Ca3Ga2Ge2 (Immm), neutral Ga interstitial, 35-atom cell, from the pure elements; DFT-LDA (remark: doubtful: it includes the strain energy of another functional's geometry); defect formation energy 1.1 eV
NbFeB4 (P6/mmm), neutral Nb vacancy, 24-atom cell, from the pure elements; DFT (r2SCAN); defect formation energy 3.3 eV
CaZnIn (Pnma), neutral indium vacancy (V$_{\mathrm{In}}$), 24-atom cell, from the pure elements; r²SCAN+SOC (remark: doubtful: it includes the strain energy of another functional's geometry); defect formation energy 1.8 eV
ordered InGaS$_{1.5}$Se$_{1.5}$ (Cm), neutral indium vacancy (V$_{\mathrm{In}}$) (5-fold site), 30-atom cell, from the pure elements; HSE06+D3(BJ) (remark: doubtful: it includes the strain energy of another functional's geometry); defect formation energy 3.3 eV
La2Ni3AgSi4 (P-4m2), neutral Ag-on-Si antisite (site 1 of 3), 30-atom cell, from the pure elements; hybrid DFT (HSE06) (remark: doubtful: it includes the strain energy of another functional's geometry); defect formation energy 1.9 eV
GaAl$_{2}$BAs$_{4}$ (R3m), neutral arsenic antisite on the aluminum site (As$_{\mathrm{Al}}$) (site 2 of 2), 32-atom cell, from the pure elements; DFT (PBEsol) (remark: doubtful); defect formation energy 2.1 eV
TiNbGe (P-62m), neutral Nb vacancy, 27-atom cell, from the pure elements; hybrid DFT (HSE06) (remark: doubtful: it includes the strain energy of another functional's geometry); defect formation energy 2.8 eV
ScHf$_{2}$Co$_{4}$Si$_{4}$ (C2/m), neutral hafnium antisite on the cobalt site (Hf$_{\mathrm{Co}}$), 33-atom cell, from the pure elements; DFT (PBEsol) (remark: doubtful: it relaxed to a cell whose proportions differ from the given one's by over 8%); defect formation energy 2.1 eV
NbAuAl$_{2}$ (P4/mmm), neutral aluminum antisite on the niobium site (Al$_{\mathrm{Nb}}$), 32-atom cell, from the pure elements; hybrid DFT (HSE06) (remark: doubtful: it includes the strain energy of another functional's geometry); defect formation energy 2.4 eV
ScCr$_{2}$Pd$_{9}$ (P4/mmm), neutral palladium antisite on the scandium site (Pd$_{\mathrm{Sc}}$), 48-atom cell, from the pure elements; PET-OMat-S (machine-learned potential) (remark: not the ground state); defect formation energy 3.3 eV
ordered Mg$_{0.25}$Cd$_{0.25}$Zn$_{0.5}$Te (R3m), neutral tellurium vacancy (V$_{\mathrm{Te}}$) (next to 3 Mg and 1 Zn), 32-atom cell, from the pure elements; hybrid DFT (HSE06) (remark: doubtful: it includes the strain energy of another functional's geometry); defect formation energy 3.7 eV
Au$_{2}$AgZn (P4/mmm), neutral silver antisite on the gold site (Ag$_{\mathrm{Au}}$), 32-atom cell, from the pure elements; DFT (r2SCAN); defect formation energy 0.2 eV
Mg$_{2}$NiIn$_{8}$ (P4/mmm), neutral carbon interstitial (C$_{\mathrm{i}}$), 33-atom cell, from the pure elements; DFT (PBEsol); defect formation energy 2.7 eV
ordered YSc$_{0.5}$Ga$_{0.5}$N$_{2}$ (C2/m), neutral yttrium antisite on the scandium site (Y$_{\mathrm{Sc}}$), 32-atom cell, from the pure elements; PET-OMat-S (machine-learned potential); defect formation energy 0.5 eV
SnSi$_{2}$Ge$_{3}$ (P6$_{3}$mc), neutral germanium vacancy (V$_{\mathrm{Ge}}$) (next to 4 Si), 36-atom cell, from the pure elements; DFT (r2SCAN); defect formation energy 2.9 eV
SnGe$_{4}$Si$_{7}$ (P3m1), neutral silicon vacancy (V$_{\mathrm{Si}}$) (site 2 of 7), 36-atom cell, from the pure elements; DFT (r2SCAN); defect formation energy 1.1 eV
Ba2CuTeO6 (I4/mmm), neutral interstitial hydrogen atom, 30-atom cell, from the pure elements; DFT (r2SCAN) (remark: doubtful: it includes the strain energy of another functional's geometry); defect formation energy -0.1 eV
Ti$_{2}$HgBr$_{4}$ (C2/m), neutral titanium vacancy (V$_{\mathrm{Ti}}$), 28-atom cell, from the pure elements; DFT (PBEsol); defect formation energy 1.4 eV
ordered Zr$_{0.5}$Ti$_{1.5}$CS (P3m1), neutral sulfur vacancy (V$_{\mathrm{S}}$) (next to 6 Ti), 32-atom cell, from the pure elements; DFT (r2SCAN); defect formation energy 4.0 eV
MgZn$_{5}$S$_{5}$Se (Cm), neutral sulfur vacancy (V$_{\mathrm{S}}$) (site 4 of 5), 36-atom cell, from the pure elements; r²SCAN+rVV10 (remark: doubtful: it includes the strain energy of another functional's geometry); defect formation energy 4.4 eV
HFeO$_{2}$ (P1), neutral oxygen self-interstitial (O$_{\mathrm{i}}$), 32-atom cell, from the pure elements; rVV10; defect formation energy 1.5 eV
Ga$_{3}$Al$_{3}$PAs$_{5}$ (Pm), neutral gallium vacancy (V$_{\mathrm{Ga}}$) (next to 3 As and 1 P), 24-atom cell, from the pure elements; PBEsol+D3 (remark: doubtful: it includes the strain energy of another functional's geometry); defect formation energy 3.7 eV
SnGe$_{11}$ (Pm), neutral germanium vacancy (V$_{\mathrm{Ge}}$) (site 5 of 11), 24-atom cell, Sn-rich; DFT (PBEsol); defect formation energy 2.4 eV
SrPd$_{4}$In (F$\bar{4}$3m), neutral palladium antisite on the indium site (Pd$_{\mathrm{In}}$), 24-atom cell, from the pure elements; WC (remark: doubtful: it includes the strain energy of another functional's geometry); defect formation energy 1.5 eV
Rb$_{2}$NaP (P6$_{3}$/mmc), neutral sodium vacancy (V$_{\mathrm{Na}}$), 32-atom cell, from the pure elements; PET-OMat-S (machine-learned potential); defect formation energy 0.9 eV
KLaGeSe$_{4}$ (P2$_{1}$), neutral germanium antisite on the selenium site (Ge$_{\mathrm{Se}}$) (site 1 of 4), 28-atom cell, from the pure elements; DFT (r2SCAN); defect formation energy 3.3 eV
AuAg (P$\bar{3}$m1), neutral gold vacancy (V$_{\mathrm{Au}}$), 36-atom cell, Au-rich; PET-OMat-S (machine-learned potential); defect formation energy 0.5 eV
La$_{2}$Cu$_{3}$GaGe$_{4}$ (P$\bar{4}$m2), neutral copper antisite on the germanium site (Cu$_{\mathrm{Ge}}$) (site 1 of 3), 30-atom cell, from the pure elements; hybrid DFT (HSE06) (remark: doubtful: it includes the strain energy of another functional's geometry); defect formation energy 0.6 eV
MoCoNi$_{2}$ (I4/mmm), neutral hydrogen interstitial (H$_{\mathrm{i}}$), 36-atom cell, from the pure elements; DFT (r2SCAN); defect formation energy 0.1 eV
Sc$_{2}$Bi$_{3}$SbTe$_{9}$ (P1), neutral bismuth vacancy (V$_{\mathrm{Bi}}$) (site 1 of 3), 30-atom cell, from the pure elements; HSE06+D3(BJ) (remark: doubtful: it includes the strain energy of another functional's geometry); defect formation energy 2.6 eV
ordered Sn$_{0.5}$Si$_{1.5}$GeC (Fmm2), neutral carbon vacancy (V$_{\mathrm{C}}$), 32-atom cell, from the pure elements; hybrid DFT (HSE06) (remark: doubtful: it includes the strain energy of another functional's geometry); defect formation energy -0.2 eV
Ta$_{2}$NbIr (P4$_{2}$/mmc), neutral tantalum antisite on the iridium site (Ta$_{\mathrm{Ir}}$), 32-atom cell, from the pure elements; hybrid DFT (HSE06) (remark: doubtful: it includes the strain energy of another functional's geometry); defect formation energy 2.2 eV